Computed values

With PBEsol, we obtain for delafossite InCuO₂ [R3̄m] an elastic constant C33 of 344.8 GPa, an elastic constant C44 of 17.81 GPa, a Poisson's ratio (Hill average) of 0.375, a longitudinal speed of sound in a polycrystal of 5.373 km/s, a transverse speed of sound in a polycrystal of 2.403 km/s and an elastic Debye temperature of 338.6 K.
Calculations on Nb₄CN₂ [I4/mmm] with PBEsol yield an elastic constant C33 of 556.1 GPa, an elastic constant C44 of 128.1 GPa, a Poisson's ratio (Hill average) of 0.265, a longitudinal speed of sound in a polycrystal of 7.799 km/s, a transverse speed of sound in a polycrystal of 4.409 km/s and an elastic Debye temperature of 639.2 K.
Calculations on W₃Ta [P4₂/mmc] with PBEsol yield an elastic constant C33 of 519.3 GPa, an elastic constant C44 of 76.42 GPa, a Poisson's ratio (Hill average) of 0.326, a longitudinal speed of sound in a polycrystal of 4.862 km/s, a transverse speed of sound in a polycrystal of 2.468 km/s and an elastic Debye temperature of 324.4 K.
Calculations on AlHfCN [R3m] with PBEsol yield an elastic constant C33 of 476.0 GPa, an elastic constant C44 of 79.89 GPa, a Poisson's ratio (Hill average) of 0.294, a longitudinal speed of sound in a polycrystal of 6.453 km/s, a transverse speed of sound in a polycrystal of 3.486 km/s and an elastic Debye temperature of 526.9 K.
When BN (cubic, F-43m) at ambient pressure is measured, the Poisson's ratio is 0.12. Calculations on BN [P-6m2] (at 6 GPa) with rev-vdW-DF2 yield an elastic constant C33 of 92.11 GPa, an elastic constant C44 of 13.43 GPa and a Poisson's ratio (Hill average) of 0.240.
With PBEsol, we obtain for PtCoNiAl₃ [P4mm] an elastic constant C33 of 226.0 GPa, an elastic constant C44 of 116.0 GPa, a Drude plasma energy (mean over directions) of 5.138 eV, a Drude plasma energy (in the basal plane) of 5.055 eV, a Drude plasma energy (along c) of 5.298 eV and a resistivity times mean free path, ρλ (mean over directions) of 12.02 10⁻¹⁶ Ω m².
With PBEsol, we obtain for WSiN₂ [P3m1] an elastic constant C33 of 544.9 GPa, an elastic constant C44 of 154.1 GPa, a Poisson's ratio (Hill average) of 0.317, a longitudinal speed of sound in a polycrystal of 6.934 km/s, a transverse speed of sound in a polycrystal of 3.587 km/s and an elastic Debye temperature of 549.1 K.
Calculations on CdBi₂O₆ [P3̄1m] with PBEsol yield an elastic constant C33 of 101.6 GPa, an elastic constant C44 of 31.09 GPa, a Poisson's ratio (Hill average) of 0.342, a longitudinal speed of sound in a polycrystal of 4.292 km/s, a transverse speed of sound in a polycrystal of 2.104 km/s and an elastic Debye temperature of 290.9 K.